Relaxed structures from a DFT study of HCl adsorbed on Al-terminated θ-CuAl2(001) precovered with 19.2 H per nm²

They can include metastable forms and reference structures, such as a clean host or a free molecule. Learned potentials proposed many of the starting structures, and made any amorphous part.

A slab (Al64ClCu24H29), relaxed in rev-vdW-DF2 with the first 48 atoms held:
118
Lattice="12.0884 0 0 0 12.0884 0 0 0 25" pbc="T T F"
Al 3.979 0.957 6
Al 10.023 0.957 6
Al 0.957 2.065 6
Al 7.001 2.065 6
Al 5.088 3.979 6
Al 11.132 3.979 6
Al 2.065 5.088 6
Al 8.11 5.088 6
Al 3.979 7.001 6
Al 10.023 7.001 6
Al 0.957 8.11 6
Al 7.001 8.11 6
Al 5.088 10.023 6
Al 11.132 10.023 6
Al 2.065 11.132 6
Al 8.11 11.132 6
Cu 0 0 7.218
Cu 6.044 0 7.218
Cu 3.022 3.022 7.218
Cu 9.066 3.022 7.218
Cu 0 6.044 7.218
Cu 6.044 6.044 7.218
Cu 3.022 9.066 7.218
Cu 9.066 9.066 7.218
Al 2.065 0.957 8.435
Al 8.11 0.957 8.435
Al 5.088 2.065 8.435
Al 11.132 2.065 8.435
Al 0.957 3.979 8.435
Al 7.001 3.979 8.435
Al 3.979 5.088 8.435
Al 10.023 5.088 8.435
Al 2.065 7.001 8.435
Al 8.11 7.001 8.435
Al 5.088 8.11 8.435
Al 11.132 8.11 8.435
Al 0.957 10.023 8.435
Al 7.001 10.023 8.435
Al 3.979 11.132 8.435
Al 10.023 11.132 8.435
Cu 0 0 9.653
Cu 6.044 0 9.653
Cu 3.022 3.022 9.653
Cu 9.066 3.022 9.653
Cu 0 6.044 9.653
Cu 6.044 6.044 9.653
Cu 3.022 9.066 9.653
Cu 9.066 9.066 9.653
Al 10.036 1.007 10.892
Al 4.188 1.159 10.936
Al 0.958 2.029 10.896
Al 7.034 2.031 10.886
Al 5.055 4.01 10.886
Al 11.098 3.972 10.896
Al 7.907 4.877 10.939
Al 10.229 7.215 10.946
Al 7.037 8.108 10.899
Al 5.093 10.056 10.898
Al 1.852 10.926 10.948
Al 8.056 11.115 10.902
Al 1.847 4.842 10.956
Al 4.224 7.219 10.954
Al 1.198 7.868 10.965
Al 10.884 10.269 10.957
H 0 9.064 11.148
H 9.071 6.047 11.238
H 2.996 6.07 11.195
H 3.017 12.084 11.24
Cu 12.062 0.023 12.179
Cu 3.023 3.013 12.176
Cu 9.066 2.998 12.162
Cu 6.051 6.04 12.176
Cu 12.083 6.016 12.191
Cu 3.049 9.07 12.192
Cu 9.04 9.09 12.18
Cu 6.064 12.085 12.162
Al 1.796 1.221 13.492
Al 7.852 1.196 13.477
Al 4.828 1.798 13.537
Al 10.865 1.804 13.49
Al 7.262 4.226 13.537
Al 4.238 4.822 13.48
Al 10.277 4.815 13.489
H 3.026 6.044 13.54
H 9.092 6.07 13.526
Al 1.814 7.247 13.545
Al 7.841 7.26 13.493
Al 10.862 7.839 13.531
H 0.011 9.049 13.501
Al 1.215 10.287 13.529
Al 7.252 10.28 13.507
Al 4.244 10.872 13.492
H 3.006 12.076 13.527
H 9.102 0.032 13.642
H 0.007 3.014 13.584
H 6.024 3.035 13.561
Al 1.212 4.231 13.561
Al 4.83 7.844 13.56
H 6.04 9.059 13.593
Al 10.261 10.876 13.552
H 4.465 1.412 15.036
H 10.54 1.48 15.025
H 1.459 1.579 15.009
H 7.474 1.6 14.974
H 10.629 4.443 14.997
H 4.596 4.47 14.993
H 7.66 4.609 15.027
H 10.502 7.511 15.044
H 1.431 7.635 15.039
H 7.485 7.609 15.007
H 4.624 10.542 15.004
H 10.686 10.483 15.036
H 1.558 10.654 15.037
H 7.623 10.664 15.01
H 1.608 4.616 15.053
H 4.449 7.457 15.056
H 9.852 2.216 16.511
Cl 9.268 2.754 17.543

A slab (Al64ClCu24H29), relaxed in rev-vdW-DF2 with the first 48 atoms held:
118
Lattice="12.0884 0 0 0 12.0884 0 0 0 25" pbc="T T F"
Al 3.979 0.957 6
Al 10.023 0.957 6
Al 0.957 2.065 6
Al 7.001 2.065 6
Al 5.088 3.979 6
Al 11.132 3.979 6
Al 2.065 5.088 6
Al 8.11 5.088 6
Al 3.979 7.001 6
Al 10.023 7.001 6
Al 0.957 8.11 6
Al 7.001 8.11 6
Al 5.088 10.023 6
Al 11.132 10.023 6
Al 2.065 11.132 6
Al 8.11 11.132 6
Cu 0 0 7.218
Cu 6.044 0 7.218
Cu 3.022 3.022 7.218
Cu 9.066 3.022 7.218
Cu 0 6.044 7.218
Cu 6.044 6.044 7.218
Cu 3.022 9.066 7.218
Cu 9.066 9.066 7.218
Al 2.065 0.957 8.435
Al 8.11 0.957 8.435
Al 5.088 2.065 8.435
Al 11.132 2.065 8.435
Al 0.957 3.979 8.435
Al 7.001 3.979 8.435
Al 3.979 5.088 8.435
Al 10.023 5.088 8.435
Al 2.065 7.001 8.435
Al 8.11 7.001 8.435
Al 5.088 8.11 8.435
Al 11.132 8.11 8.435
Al 0.957 10.023 8.435
Al 7.001 10.023 8.435
Al 3.979 11.132 8.435
Al 10.023 11.132 8.435
Cu 0 0 9.653
Cu 6.044 0 9.653
Cu 3.022 3.022 9.653
Cu 9.066 3.022 9.653
Cu 0 6.044 9.653
Cu 6.044 6.044 9.653
Cu 3.022 9.066 9.653
Cu 9.066 9.066 9.653
Al 6.918 8.193 10.732
Al 7.028 2.028 10.917
Al 5.066 3.981 10.896
Al 7.844 4.82 10.95
Al 4.174 7.209 10.946
Al 0.995 8.084 10.915
Al 11.13 10.046 10.895
Al 5.024 10.088 10.919
Al 1.855 10.892 10.947
Al 7.902 10.937 10.946
Al 4.224 1.173 10.961
Al 10.233 1.166 10.959
Al 1.201 1.823 10.961
Al 10.901 4.21 10.963
Al 1.857 4.878 10.958
Al 10.293 7.269 10.953
H 2.999 0.026 11.215
H 0.004 3.019 11.163
H 9.076 0.001 11.267
H 3.022 6.035 11.266
H 9.016 6.096 11.399
Cu 3.044 3.02 12.201
Cu 9.049 3.025 12.218
Cu 6.019 6.02 12.165
Cu 0 6.064 12.218
Cu 3.033 9.067 12.197
Cu 9.094 9.094 12.165
Cu 0.005 12.069 12.198
Cu 6.047 12.079 12.2
Al 8.115 6.999 12.862
Al 1.814 1.221 13.546
Al 7.844 1.205 13.507
H 0.007 3.02 13.513
Al 4.236 4.831 13.498
Al 1.822 7.272 13.505
Al 4.862 7.845 13.532
Al 1.231 10.297 13.541
Al 7.275 10.251 13.534
Al 4.242 10.879 13.502
Al 10.286 10.879 13.499
H 9.086 0.021 13.571
Al 4.822 1.798 13.565
Al 10.868 1.788 13.55
H 6.032 3.012 13.569
Al 7.251 4.213 13.602
Al 1.239 4.252 13.551
Al 10.316 4.8 13.559
H 2.998 6.021 13.567
Al 10.904 7.865 13.608
H 0.019 9.081 13.581
H 3 12.064 13.585
H 6.164 8.951 13.667
H 9.077 6.024 13.842
H 1.424 1.578 15.048
H 7.466 1.574 15.013
H 4.622 4.465 15.002
H 4.508 7.435 15.031
H 1.454 7.637 15.013
H 4.617 10.474 14.999
H 10.648 10.489 15.003
H 7.677 10.599 15.037
H 4.454 1.419 15.067
H 10.532 1.442 15.065
H 10.681 4.428 15.064
H 1.581 4.578 15.068
H 7.557 4.596 15.114
H 10.503 7.542 15.11
H 1.577 10.63 15.067
H 0.933 9.877 16.59
Cl 0.388 9.257 17.596

A slab (Al64ClCu24H29), relaxed in rev-vdW-DF2 with the first 48 atoms held:
118
Lattice="12.0884 0 0 0 12.0884 0 0 0 25" pbc="T T F"
Al 3.979 0.957 6
Al 10.023 0.957 6
Al 0.957 2.065 6
Al 7.001 2.065 6
Al 5.088 3.979 6
Al 11.132 3.979 6
Al 2.065 5.088 6
Al 8.11 5.088 6
Al 3.979 7.001 6
Al 10.023 7.001 6
Al 0.957 8.11 6
Al 7.001 8.11 6
Al 5.088 10.023 6
Al 11.132 10.023 6
Al 2.065 11.132 6
Al 8.11 11.132 6
Cu 0 0 7.218
Cu 6.044 0 7.218
Cu 3.022 3.022 7.218
Cu 9.066 3.022 7.218
Cu 0 6.044 7.218
Cu 6.044 6.044 7.218
Cu 3.022 9.066 7.218
Cu 9.066 9.066 7.218
Al 2.065 0.957 8.435
Al 8.11 0.957 8.435
Al 5.088 2.065 8.435
Al 11.132 2.065 8.435
Al 0.957 3.979 8.435
Al 7.001 3.979 8.435
Al 3.979 5.088 8.435
Al 10.023 5.088 8.435
Al 2.065 7.001 8.435
Al 8.11 7.001 8.435
Al 5.088 8.11 8.435
Al 11.132 8.11 8.435
Al 0.957 10.023 8.435
Al 7.001 10.023 8.435
Al 3.979 11.132 8.435
Al 10.023 11.132 8.435
Cu 0 0 9.653
Cu 6.044 0 9.653
Cu 3.022 3.022 9.653
Cu 9.066 3.022 9.653
Cu 0 6.044 9.653
Cu 6.044 6.044 9.653
Cu 3.022 9.066 9.653
Cu 9.066 9.066 9.653
Al 10.039 0.972 10.901
Al 4.22 1.165 10.95
Al 7.043 2.021 10.9
Al 5.059 4.008 10.896
Al 4.192 7.213 10.938
Al 0.986 8.081 10.897
Al 7.034 8.11 10.886
Al 5.092 10.052 10.875
Al 11.088 10.066 10.898
Al 8.09 11.112 10.894
Al 1.167 1.829 10.953
Al 10.896 4.188 10.952
Al 1.863 4.885 10.951
Al 7.871 4.864 10.954
Al 10.232 7.242 10.951
Al 1.841 10.892 10.952
H 2.995 0.02 11.201
H 0.023 3.044 11.183
H 3.025 6.046 11.246
H 9.09 6.015 11.2
Cu 3.045 3.018 12.189
Cu 9.045 2.989 12.18
Cu 6.044 6.047 12.176
Cu 12.086 6.067 12.19
Cu 3.025 9.064 12.174
Cu 9.06 9.093 12.162
Cu 6.072 12.079 12.163
Cu 12.057 12.066 12.181
Al 1.812 1.21 13.534
Al 7.855 1.194 13.509
Al 4.843 1.801 13.546
Al 10.856 1.787 13.499
H 0 3.024 13.496
Al 1.224 4.245 13.539
Al 4.243 4.823 13.498
Al 10.279 4.827 13.533
H 3.014 6.032 13.544
H 9.068 6.041 13.531
Al 1.808 7.262 13.497
Al 7.85 7.26 13.471
Al 4.825 7.837 13.544
Al 10.871 7.861 13.548
Al 1.211 10.28 13.55
Al 7.267 10.275 13.491
Al 4.244 10.867 13.452
Al 10.269 10.874 13.509
H 3.016 12.079 13.528
H 9.09 0.019 13.642
H 6.017 3.048 13.578
Al 7.26 4.226 13.551
H 0.016 9.051 13.578
H 6.01 9.086 13.573
H 4.45 1.408 15.036
H 10.539 1.473 15.028
H 1.421 1.581 15.03
H 7.436 1.594 14.996
H 10.651 4.443 15.03
H 4.613 4.485 15.012
H 1.578 4.601 15.047
H 7.643 4.615 15.045
H 4.446 7.484 15.049
H 10.47 7.493 15.043
H 1.461 7.637 15.007
H 7.496 7.638 14.979
H 4.573 10.544 14.985
H 10.651 10.463 15.002
H 7.609 10.642 15.004
H 1.591 10.66 15.048
H 5.224 11.265 16.488
Cl 5.784 11.796 17.538

A slab (Al64ClCu24H29), relaxed in rev-vdW-DF2 with the first 48 atoms held:
118
Lattice="12.0884 0 0 0 12.0884 0 0 0 25" pbc="T T F"
Al 3.979 0.957 6
Al 10.023 0.957 6
Al 0.957 2.065 6
Al 7.001 2.065 6
Al 5.088 3.979 6
Al 11.132 3.979 6
Al 2.065 5.088 6
Al 8.11 5.088 6
Al 3.979 7.001 6
Al 10.023 7.001 6
Al 0.957 8.11 6
Al 7.001 8.11 6
Al 5.088 10.023 6
Al 11.132 10.023 6
Al 2.065 11.132 6
Al 8.11 11.132 6
Cu 0 0 7.218
Cu 6.044 0 7.218
Cu 3.022 3.022 7.218
Cu 9.066 3.022 7.218
Cu 0 6.044 7.218
Cu 6.044 6.044 7.218
Cu 3.022 9.066 7.218
Cu 9.066 9.066 7.218
Al 2.065 0.957 8.435
Al 8.11 0.957 8.435
Al 5.088 2.065 8.435
Al 11.132 2.065 8.435
Al 0.957 3.979 8.435
Al 7.001 3.979 8.435
Al 3.979 5.088 8.435
Al 10.023 5.088 8.435
Al 2.065 7.001 8.435
Al 8.11 7.001 8.435
Al 5.088 8.11 8.435
Al 11.132 8.11 8.435
Al 0.957 10.023 8.435
Al 7.001 10.023 8.435
Al 3.979 11.132 8.435
Al 10.023 11.132 8.435
Cu 0 0 9.653
Cu 6.044 0 9.653
Cu 3.022 3.022 9.653
Cu 9.066 3.022 9.653
Cu 0 6.044 9.653
Cu 6.044 6.044 9.653
Cu 3.022 9.066 9.653
Cu 9.066 9.066 9.653
Al 4.068 1.008 10.74
Al 7.018 2.045 10.899
Al 5.06 4.001 10.903
Al 1.855 4.898 10.943
Al 4.19 7.216 10.947
Al 0.975 8.092 10.895
Al 7.026 8.087 10.903
Al 5.071 10.027 10.909
Al 11.103 10.049 10.91
Al 7.91 10.92 10.933
Al 10.227 1.166 10.96
Al 1.163 1.837 10.969
Al 10.878 4.232 10.973
Al 7.874 4.883 10.959
Al 10.243 7.251 10.955
Al 1.821 10.869 10.952
H 9.067 0.004 11.244
H 12.079 3.041 11.17
H 9.099 6.022 11.202
H 3.018 6.053 11.245
H 2.946 12.063 11.396
Cu 3.021 3.035 12.174
Cu 9.036 3.021 12.211
Cu 6.035 6.044 12.193
Cu 12.083 6.074 12.197
Cu 3.024 9.073 12.192
Cu 9.062 9.069 12.183
Cu 6.046 12.075 12.156
Cu 12.085 12.069 12.211
Al 5.054 2.034 13.004
Al 1.839 1.227 13.542
Al 7.862 1.201 13.537
Al 10.862 1.796 13.544
H 12.081 3.024 13.518
Al 1.204 4.261 13.532
Al 4.22 4.862 13.538
H 2.975 6.038 13.535
H 9.084 6.072 13.549
Al 1.79 7.285 13.479
Al 7.84 7.261 13.489
Al 4.817 7.856 13.544
Al 7.259 10.274 13.532
Al 4.239 10.907 13.483
Al 10.283 10.859 13.503
H 9.084 12.086 13.526
Al 7.259 4.254 13.552
Al 10.266 4.837 13.556
Al 10.857 7.858 13.561
H 0.025 9.046 13.594
H 6.037 9.067 13.586
Al 1.215 10.294 13.572
H 3.048 0.037 13.668
H 6.046 3.016 13.942
H 1.485 1.646 15.038
H 10.673 4.463 15.048
H 1.579 4.592 15.04
H 7.659 4.657 15.042
H 4.44 7.471 15.041
H 1.469 7.611 15.015
H 7.498 7.637 15.001
H 10.623 10.48 15.015
H 4.647 10.586 14.994
H 7.633 10.675 15.026
H 10.509 1.441 15.053
H 7.521 1.491 15.064
H 4.554 4.526 15.057
H 10.511 7.486 15.069
H 1.589 10.625 15.083
H 2.105 6.936 16.53
Cl 2.637 6.377 17.58

A slab (Al64ClCu24H29), relaxed in rev-vdW-DF2 with the first 48 atoms held:
118
Lattice="12.0884 0 0 0 12.0884 0 0 0 25" pbc="T T F"
Al 3.979 0.957 6
Al 10.023 0.957 6
Al 0.957 2.065 6
Al 7.001 2.065 6
Al 5.088 3.979 6
Al 11.132 3.979 6
Al 2.065 5.088 6
Al 8.11 5.088 6
Al 3.979 7.001 6
Al 10.023 7.001 6
Al 0.957 8.11 6
Al 7.001 8.11 6
Al 5.088 10.023 6
Al 11.132 10.023 6
Al 2.065 11.132 6
Al 8.11 11.132 6
Cu 0 0 7.218
Cu 6.044 0 7.218
Cu 3.022 3.022 7.218
Cu 9.066 3.022 7.218
Cu 0 6.044 7.218
Cu 6.044 6.044 7.218
Cu 3.022 9.066 7.218
Cu 9.066 9.066 7.218
Al 2.065 0.957 8.435
Al 8.11 0.957 8.435
Al 5.088 2.065 8.435
Al 11.132 2.065 8.435
Al 0.957 3.979 8.435
Al 7.001 3.979 8.435
Al 3.979 5.088 8.435
Al 10.023 5.088 8.435
Al 2.065 7.001 8.435
Al 8.11 7.001 8.435
Al 5.088 8.11 8.435
Al 11.132 8.11 8.435
Al 0.957 10.023 8.435
Al 7.001 10.023 8.435
Al 3.979 11.132 8.435
Al 10.023 11.132 8.435
Cu 0 0 9.653
Cu 6.044 0 9.653
Cu 3.022 3.022 9.653
Cu 9.066 3.022 9.653
Cu 0 6.044 9.653
Cu 6.044 6.044 9.653
Cu 3.022 9.066 9.653
Cu 9.066 9.066 9.653
Al 10.038 0.971 10.898
Al 7.043 2.021 10.898
Al 5.059 4.008 10.896
Al 4.192 7.213 10.941
Al 10.23 7.241 10.948
Al 0.986 8.081 10.9
Al 7.034 8.11 10.887
Al 5.089 10.055 10.884
Al 11.091 10.062 10.891
Al 1.844 10.894 10.95
Al 8.089 11.111 10.895
Al 4.222 1.166 10.952
Al 1.168 1.829 10.954
Al 10.896 4.188 10.952
Al 1.863 4.883 10.953
Al 7.871 4.863 10.952
H 2.995 0.024 11.198
H 0.023 3.043 11.184
H 3.026 6.043 11.245
H 9.091 6.013 11.199
Cu 3.046 3.017 12.19
Cu 9.046 2.988 12.179
Cu 6.045 6.047 12.175
Cu -0.001 6.066 12.19
Cu 3.026 9.064 12.175
Cu 9.06 9.093 12.163
Cu 6.074 12.078 12.163
Cu 12.057 12.064 12.179
H 3.035 0.006 13.52
Al 1.807 1.198 13.534
Al 7.855 1.197 13.503
Al 4.841 1.799 13.549
Al 10.855 1.784 13.499
H 12.084 3.024 13.496
Al 1.227 4.238 13.541
Al 7.261 4.227 13.549
Al 4.247 4.822 13.498
Al 10.28 4.824 13.534
H 3.014 6.027 13.545
H 9.06 6.029 13.521
Al 1.814 7.255 13.497
Al 7.856 7.262 13.472
Al 4.828 7.84 13.547
Al 10.881 7.846 13.54
Al 1.221 10.266 13.54
Al 7.265 10.281 13.501
Al 4.247 10.865 13.475
Al 10.27 10.871 13.493
H 9.087 0.018 13.635
H 6.025 3.04 13.576
H 6.034 9.066 13.566
H 12.058 9.093 13.619
H 4.473 1.406 15.046
H 10.542 1.471 15.029
H 1.422 1.585 15.027
H 7.446 1.584 14.997
H 10.649 4.444 15.033
H 4.615 4.483 15.012
H 1.576 4.602 15.048
H 7.643 4.608 15.046
H 4.445 7.471 15.046
H 10.438 7.49 15.026
H 7.502 7.626 14.983
H 1.45 7.653 14.998
H 4.602 10.529 14.991
H 10.6 10.521 15.021
H 7.618 10.638 15.014
H 1.591 10.699 15.026
H 11.229 9.884 16.562
Cl 11.87 9.251 17.5

A slab (Al64Cu24H28), relaxed in rev-vdW-DF2 with the first 48 atoms held:
116
Lattice="12.0884 0 0 0 12.0884 0 0 0 25" pbc="T T F"
Al 3.979 0.957 6
Al 10.023 0.957 6
Al 0.957 2.065 6
Al 7.001 2.065 6
Al 5.088 3.979 6
Al 11.132 3.979 6
Al 2.065 5.088 6
Al 8.11 5.088 6
Al 3.979 7.001 6
Al 10.023 7.001 6
Al 0.957 8.11 6
Al 7.001 8.11 6
Al 5.088 10.023 6
Al 11.132 10.023 6
Al 2.065 11.132 6
Al 8.11 11.132 6
Cu 0 0 7.218
Cu 6.044 0 7.218
Cu 3.022 3.022 7.218
Cu 9.066 3.022 7.218
Cu 0 6.044 7.218
Cu 6.044 6.044 7.218
Cu 3.022 9.066 7.218
Cu 9.066 9.066 7.218
Al 2.065 0.957 8.435
Al 8.11 0.957 8.435
Al 5.088 2.065 8.435
Al 11.132 2.065 8.435
Al 0.957 3.979 8.435
Al 7.001 3.979 8.435
Al 3.979 5.088 8.435
Al 10.023 5.088 8.435
Al 2.065 7.001 8.435
Al 8.11 7.001 8.435
Al 5.088 8.11 8.435
Al 11.132 8.11 8.435
Al 0.957 10.023 8.435
Al 7.001 10.023 8.435
Al 3.979 11.132 8.435
Al 10.023 11.132 8.435
Cu 0 0 9.653
Cu 6.044 0 9.653
Cu 3.022 3.022 9.653
Cu 9.066 3.022 9.653
Cu 0 6.044 9.653
Cu 6.044 6.044 9.653
Cu 3.022 9.066 9.653
Cu 9.066 9.066 9.653
Al 10.041 1.011 10.9
Al 4.188 1.158 10.935
Al 0.957 2.029 10.898
Al 7.035 2.031 10.887
Al 5.056 4.01 10.886
Al 11.098 3.972 10.897
Al 7.908 4.878 10.936
Al 10.228 7.214 10.946
Al 7.036 8.109 10.898
Al 5.093 10.056 10.898
Al 1.852 10.926 10.947
Al 8.057 11.116 10.901
Al 1.847 4.842 10.956
Al 4.223 7.219 10.954
Al 1.198 7.868 10.965
Al 10.885 10.269 10.957
H 0.001 9.064 11.149
H 9.071 6.048 11.243
H 2.996 6.07 11.197
H 3.018 12.083 11.243
Cu 12.062 0.024 12.18
Cu 3.024 3.014 12.175
Cu 9.066 2.999 12.163
Cu 6.051 6.04 12.175
Cu 12.083 6.016 12.191
Cu 3.049 9.07 12.192
Cu 9.04 9.09 12.18
Cu 6.065 12.087 12.163
Al 1.798 1.222 13.49
Al 7.856 1.201 13.485
Al 4.83 1.799 13.533
Al 10.862 1.801 13.512
Al 7.263 4.228 13.532
Al 4.239 4.822 13.479
Al 10.279 4.815 13.489
H 3.028 6.045 13.54
H 9.087 6.064 13.529
Al 1.814 7.247 13.544
Al 7.842 7.261 13.489
Al 10.862 7.842 13.53
H 0.014 9.048 13.501
Al 1.216 10.289 13.529
Al 7.254 10.282 13.505
Al 4.245 10.872 13.49
H 3.007 12.075 13.528
H 9.083 0.014 13.632
H 0.002 3.019 13.587
H 6.025 3.037 13.562
Al 1.213 4.229 13.558
Al 4.831 7.845 13.559
H 6.041 9.061 13.589
Al 10.265 10.879 13.553
H 4.468 1.416 15.034
H 10.51 1.461 15.028
H 1.461 1.583 15.006
H 7.468 1.596 14.982
H 10.613 4.445 15.004
H 4.591 4.473 14.994
H 7.649 4.598 15.03
H 10.503 7.512 15.043
H 1.433 7.631 15.04
H 7.484 7.607 15.004
H 4.622 10.544 15.004
H 10.68 10.473 15.036
H 1.556 10.652 15.039
H 7.616 10.655 15.013
H 1.607 4.615 15.051
H 4.454 7.461 15.057
